At the r²SCAN+rVV10 level, BrCl$_2$CsSn in I4/mcm, #140 shows an electric field gradient (EFG) V$_{zz}$ at cesium nuclei of -3.10 ×10²¹ V/m², a η$_Q$(Cs) of 0.00, a magnitude of the Cs quadrupole coupling constant of 0.257 MHz, a highest nuclear quadrupole resonance frequency of cesium of 0.055 MHz, an electric field gradient (EFG) V$_{zz}$ at tin nuclei of -1.47 ×10²¹ V/m² and a η$_Q$(Sn) of 0.00.